According to r²SCAN+SOC, Mg2TaN3 (space group C2/m) has a undoped conductivity over relaxation time (best conducting, 900 K) of 0.00068 ×10¹⁸ per Ω m s, a undoped conductivity over relaxation time (second, 900 K) of 0.00067 ×10¹⁸ per Ω m s and a undoped conductivity over relaxation time (third, 900 K) of 0.00034 ×10¹⁸ per Ω m s.

According to HSE06+SOC, electron carriers in RbZn(HSeO3)2Cl (space group P2/c, No. 13) has a Seebeck coefficient at 900 K (doping 1e+18 per cm³) of -675 μV/K, a Seebeck coefficient at 900 K (doping 1e+19 per cm³) of -477 μV/K, a Seebeck coefficient at 900 K (doping 1e+20 per cm³) of -284 μV/K and a Seebeck coefficient at 900 K (doping 1e+21 per cm³) of -126 μV/K.

According to r²SCAN+SOC, holes in the valence band of Na3MoO3F3 (space group R3, No. 146) (remark: The holes are so heavy that they may hop rather than move in bands, which the calculation assumes) has a highest power factor over relaxation time (300 K) of 8.9 ×10¹⁰ W/(m K² s), a highest power factor over relaxation time (600 K) of 6.9 ×10¹⁰ W/(m K² s) and a highest power factor over relaxation time (900 K) of 5.4 ×10¹⁰ W/(m K² s).

According to r²SCAN+rVV10, MgSnAsP (space group Cc, No. 9) has an isochoric specific heat at 298 K of 0.364 J/(g K).

At the r²SCAN+SOC level, electron carriers in AlSiSe3 (space group P-31m, No. 162) shows a highest power factor over relaxation time (with a coefficient of at least 100 microvolt per K, 300 K) of 1.8 ×10¹⁰ W/(m K² s).

According to r²SCAN+rVV10, 1T-tantalum carbosulfide has a highest phonon frequency of 631 cm-1, a mean phonon frequency of 298 cm-1, a Debye temperature of the mean phonon frequency of 571 K, a widest phonon gap of 193 cm-1, a zero point energy of 55.3 meV/atom and an isochoric specific heat at 298 K of 0.234 J/(g K).

According to r²SCAN+rVV10 and r²SCAN, cadmium telluride (remark: signs depend on the cell's orientation) has a piezoelectric strain coefficient (d14) of 4.5 pC/N. Measurements on it find a piezoelectric coefficient d14 of 1.68 pC/N (sphalerite, single crystal, 77 K).

According to r2SCAN meta-GGA, Ba5Sc6O14 (space group Cmc21, No. 36) has a powder d of 1.09 pm/V, a largest d with pump and harmonic polarised alike of 1.59 pm/V and a Miller ratio of 0.076 pm/V.

According to r2SCAN meta-GGA, YNi2Ge2 (space group I4/mmm, No. 139) has a superconducting gap of 0.071 meV, a London penetration depth of 48 nm, a coherence length of 1100 nm, a Sommerfeld coefficient with phonon enhancement of 9.5 mJ/(K² mol of formula units), a states of both spins at Fermi level of 0.56 per eV per atom and a plasma energy of 4.9 eV.

At the r2SCAN meta-GGA level, vanadium dioxyfluoride (space group Cc, No. 9) (at 300 K) shows a cubic forces at classical thermal displacements percent of harmonic of 15, a four phonon percent of heat carrying phonons scattering of 10 and a tunnelling percent of conductivity of 10.

According to r2SCAN meta-GGA, ZnGe(SO4)3 (space group R3c, No. 161) (remark: without LO-TO splitting) has a highest zone-center phonon of 1352 cm⁻¹.

At the r2SCAN meta-GGA level, La2Ru3RhGe4 (space group P-4m2, No. 115) shows a plasma energy of 3.7 eV, a root mean square Fermi speed of 0.49 ×10⁶ m/s, a states of both spins at Fermi level of 0.40 per eV per atom, an electron phonon coupling lambda of 0.28, a transport electron phonon coupling of 0.29 and a phonon energy below which half of the transport coupling lies of 13 meV.